DFT results

Task: estimate the r2SCAN result for GeSi3O8 (space group P3).
Answer: lattice constant a 5.065 Å, lattice constant c 8.725 Å, density 2.441 g/cm³, mean distance to the nearest neighbour 1.618 Å, shortest distance from Si to its first shell of neighbours 1.602 Å and longest distance from Si to its first shell of neighbours 1.619 Å